Computed values

At the TPSS level, Cr2Ti3N5 (space group C2/m) shows a density of states within about 0.4 eV of the Fermi level of 0.367 states/eV per atom, a spin polarisation near the Fermi level of -26.56 % and a largest spin moment on one atom of 2.239 μB.
At the AM05 level, a manganese substitutional on titanium (site 6 of 8) in AlTi4CN2 (space group P3m1) (4.17% Mn doping) (remark: doubtful) shows a density of states within about 0.4 eV of the Fermi level of 0.406 states/eV per atom.
At the r2SCAN+rVV10 level, a neutral vanadium vacancy in L21 AlCo2V (32-atom supercell) shows a density of states within about 0.4 eV of the Fermi level of 0.479 states/eV per atom, a net spin moment of the cell of 11 μB and a largest spin moment on one atom of 1.045 μB.
According to r2SCAN, rock-salt ZrC (space group Fm-3m) has a density of states within about 0.4 eV of the Fermi level of 0.138 states/eV per atom.
According to PBE, a neutral scandium-on-barium antisite defect (site 2 of 2) in ScBa6Na (space group P-6m2) (24-atom supercell) has a density of states within about 0.4 eV of the Fermi level of 1.918 states/eV per atom.
According to PBEsol, a manganese substitutional on cobalt in Al4Ni3Co (space group P4/mmm) (1-in-4 replacement) has a density of states within about 0.4 eV of the Fermi level of 0.504 states/eV per atom.
According to PBEsol, a boron substitutional on carbon in InZrMgC (space group P-6m2) (1-in-8 replacement) has a density of states within about 0.4 eV of the Fermi level of 0.331 states/eV per atom.
At the PBEsol level, Te5Se3 (space group Pm-3m) shows a density of states within about 0.4 eV of the Fermi level of 0.558 states/eV per atom and a highest zone-centre vibration of the computed cell of 173.8 cm⁻¹.
At the rev-vdW-DF2 level, a bismuth substitutional on tellurium in HfWS2Te2 (space group P-6m2) (1-in-8 replacement) shows a density of states within about 0.4 eV of the Fermi level of 0.382 states/eV per atom.
At the r2SCAN level, Fe substituting for Cr in Sr3CrN3 (space group P63/m) (1 in 4) shows a density of states within about 0.4 eV of the Fermi level of 0.203 states/eV per atom, a spin polarisation near the Fermi level of 15.56 %, a net spin moment of the cell of 2.082 μB and a largest spin moment on one atom of 2.041 μB.
At the PBEsol level, a scandium substitutional on gadolinium in Y5Gd (space group Amm2) (25% Sc doping) shows a density of states within about 0.4 eV of the Fermi level of 1.702 states/eV per atom, a spin polarisation near the Fermi level of -5.35 %, a net spin moment of the cell of 23.13 μB and a largest spin moment on one atom of 7.294 μB.
According to PBEsol, MoReSbS2 (space group Pm) has a density of states within about 0.4 eV of the Fermi level of 0.345 states/eV per atom and an energy of mixing from Mo2SbS2 and Re2SbS2 in the P21/m structure of -22.01 meV/atom.